{"compound": "O vacancy plus S close to the interface between amorphous Al₂O₃ and β-phase Ga₂O₃(2̄01)", "system": "1.1 Å into the amorphous Al2O3 from interface 1", "method": "r2SCAN", "remark": "one site in one model; shallow levels aren't counted; the passivant doesn't stay bonded at the defect; includes a wider rearrangement of the stack; a more oxidized form may be more stable; its depth differs with its charge", "most stable charge state q with Fermi level at the valence-band maximum of β-Ga₂O₃ [e]": 6, "stable charge state at EF = CBM of β-Ga₂O₃ [e]": 0.00}